RbXeBr3 [#198] was studied in r2SCAN+rVV10, where its average volume per atom equals 42.0 A^3/atom.
Within DD-r2SCANH with spin-orbit coupling, ThGe2O6 [P-31m] is found to have a smallest vertical gap relative to the band gap Eg, both from DD-r2SCANH of 0.17 eV.
Within HSE06, LiCuTe [P4/nmm] is found to have an average volume per atom of 19.3 A^3/atom.
MnFe3CoB5 [#11] was studied in r2SCAN, where its density equals 6.93 g/cc, its energy relative to competing phases equals 29 meV per atom, its energy of cohesion equals 5.58 eV atom⁻¹ and its density of states at the Fermi energy equals 0.42 per eV per atom.
Within r2SCAN, CsKTe [Pnma] is found to have a ΔEf of -1.26 eV atom⁻¹.
Within PBE, FeCo2P2 [#12] is found to have a ΔEf of -0.29 eV atom⁻¹.
vacancy-ordered double perovskite Cs2TeBr6 [Fm-3m] was studied in r2SCAN, where its density equals 4.27 g/cc, its energy relative to competing phases equals -113 meV per atom and its energy of cohesion equals 2.54 eV atom⁻¹.
Within HSE06, AlBAs2 [I-42d] is found to have an average volume per atom of 17.8 A^3/atom.
Within r2SCAN, Zn2MoPN5 [Cc] is found to have a ΔEf of -0.37 eV atom⁻¹.
Within HSE06, LiFe2F6 [#150] is found to have a calculated smallest valence-to-conduction band separation at the same k-point of 1.70 eV and a density of 3.69 g/cc.
Within r2SCAN+U, RbKMnFe4O9 [Cmcm] is found to have an average volume per atom of 13.2 A^3/atom.
Within HSE06, ordered AuI0.5Br0.5 [#146] is found to have a calculated smallest valence-to-conduction band separation at the same k-point of 2.29 eV.
Within r2SCAN, ordered Ta0.5Nb0.5S [#187] is found to have a density of 9.06 g/cc, an energy relative to competing phases of 185 meV per atom, an energy of cohesion of 6.02 eV atom⁻¹ and a density of states at the Fermi energy of 0.62 per eV per atom.
Within HSE06, Cs2CuGaCl6 [#225] is found to have a calculated electronic band gap of 1.13 eV.
Within PBE0, K2C3O4F6 [Cm] is found to have a net magnetization of 0.00 Bohr magnetons per atom.
Within r2SCAN+rVV10, CrSbO4 [I41md] is found to have a density of 6.14 g/cc, an energy relative to competing phases of -112 meV per atom and an energy of cohesion of 5.01 eV atom⁻¹.